We ran r²SCAN on the neutral point defect Li_i in In2Ga5Sb7 (P1) (28-atom cell, from the pure elements) (remark: doubtful) and found that its formation energy is -0.06 eV.
When a neutral Ni vacancy in Ru3CoNi2Al6 (I4/mmm) (24-atom cell, from the pure elements) is calculated with GGA-PBEsol, the formation energy is 1.87 eV.
We ran DFT-LDA on the neutral point defect Va_Zn (next to 4 Se) in Mg2Zn2Se3Te (Cm) (32-atom cell, from the pure elements) (remark: doubtful: it includes the strain energy of another functional's geometry) and found that its formation energy is 3.49 eV.
We ran LAK on the neutral point defect O_i in KSO4 (P-1) (24-atom cell, from the pure elements) (remark: doubtful: it includes the strain energy of another functional's geometry) and found that its formation energy is 0.86 eV.
When the neutral point defect Va_Al (site 3 of 3) in RuCo2Ni3Al6 (I4mm) (24-atom cell, from the pure elements) is calculated with HSE (remark: doubtful: it includes the strain energy of another functional's geometry), the formation energy is 3.71 eV.
When the neutral point defect Va_Al (site 1 of 3) in GaAl3B2P6 (C2) (36-atom cell, from the pure elements) is calculated with r²SCAN+SOC (remark: doubtful: it includes the strain energy of another functional's geometry), the formation energy is 3.79 eV.
We ran DFT-LDA on the neutral point defect La_Ca in CaLa3Se4 (Pm-3m) (32-atom cell, from the pure elements) and found that its formation energy is -0.08 eV.
We ran r²SCAN+D3(BJ)-ATM on a neutral Zr-on-V antisite in a sheet of Zr2VSe6 (36-atom cell, from the pure elements) (remark: doubtful: it includes the strain energy of another functional's geometry) and found that its formation energy is -2.63 eV.
We ran GGA-PBEsol on a neutral Cd-on-Zn antisite in MgCdZn2O4 (P-42m) (32-atom cell, from the pure elements) and found that its formation energy is 0.96 eV.
We ran GGA-PBEsol on a neutral Pd vacancy (12-fold site) in NpPd5Al2 (Fmmm) (32-atom cell, from the pure elements) and found that its formation energy is 2.00 eV.
We ran r²SCAN on the neutral point defect Va_As in NiZnAs (F-43m) (24-atom cell, from the pure elements) and found that its formation energy is 2.53 eV.
When the neutral point defect Va_O (3-fold site) in β-UCdO4 (24-atom cell, from the pure elements) is calculated with GGA-PBEsol, the formation energy is 4.24 eV.
When the neutral point defect Va_C (next to 1 Hf and 5 Ta) in HfTa3C4 (I4/mmm) (32-atom cell, from the pure elements) is calculated with r²SCAN+SOC (remark: doubtful: it includes the strain energy of another functional's geometry), the formation energy is 1.02 eV.
When the neutral point defect Va_Na in NaTaN2 (I-42d) (32-atom cell, from the pure elements) is calculated with r²SCAN, the formation energy is 3.74 eV.
We ran optB88-vdW on the neutral point defect As_Sb (site 2 of 3) in In7GaAs5Sb3 (Pm) (32-atom cell, from the pure elements) (remark: doubtful: it includes the strain energy of another functional's geometry) and found that its formation energy is -0.40 eV.
When the neutral point defect Te_i in TiSn3S6Te2 (P3m1) (36-atom cell, from the pure elements) is calculated with DFT-LDA (remark: doubtful: it includes the strain energy of another functional's geometry), the formation energy is 1.11 eV.
We ran GGA-PBEsol on the neutral point defect Va_V in Ta2VRu5 (Pbam) (32-atom cell, from the pure elements) and found that its formation energy is 3.43 eV.
When the neutral point defect Pd_P in CrPt4PdP (P4/mmm) (28-atom cell, from the pure elements) is calculated with GGA-PBEsol, the formation energy is 2.97 eV.
We ran r²SCAN on the neutral point defect Va_Nb (site 4 of 4) in Nb4WSe10 (Cm) (45-atom cell, from the pure elements) (remark: doubtful: it includes the strain energy of another functional's geometry) and found that its formation energy is 4.89 eV.
When the neutral point defect Va_S (site 2 of 2) in La2S3 (C2/m) (30-atom cell, La-rich) is calculated with PET-OMat-S (machine-learned potential), the formation energy is 0.49 eV.
When a neutral N-on-As antisite (next to 3 Ga and 1 In) in InGa5N4As2 (Cm) (36-atom cell, from the pure elements) is calculated with GGA-PBEsol, the formation energy is -0.82 eV.
We ran PET-OMat-S (machine-learned potential) on a neutral Mo-on-W antisite (site 3 of 3) in NbW6Mo (P4/mmm) (32-atom cell, from the pure elements) and found that its formation energy is -0.05 eV.
We ran GGA-PBEsol on a neutral Ge vacancy (10-fold site) in ZrNi3Ge2Si2 (Pm) (32-atom cell, from the pure elements) and found that its formation energy is 0.67 eV.
When the neutral point defect Cr_In in CrAu6In (P4/mmm) (32-atom cell, from the pure elements) is calculated with GGA-PBEsol (remark: not the ground state), the formation energy is 0.88 eV.